With transition-state theory on rev-vdW-DF2//r2SCAN+rVV10, we obtain for the reaction GeH3Cl(g) → GeH3* + Cl* (dissociative adsorption) at the two atoms of one dimer (bare Si and bare Si) on otherwise saturated H/Si(001)-(2×1) surface (periodic cell with a 2.36 nm² cross section) (remark: r2SCAN+rVV10 missed its lab check on barriers) a base-10 logarithm of the forward reaction rate constant (s⁻¹) from the adsorbed complex at 800 °C of 11.8 and a base-10 logarithm of the forward reaction rate constant (s⁻¹) from the adsorbed complex at 1000 °C of 11.9.